At the ωB97X-D3(BJ) level, gaseous BCl2(acac)⁻ (doublet, anion of: (acetylacetonato)dichloroborane) shows a O-B-O angle of 114 degrees.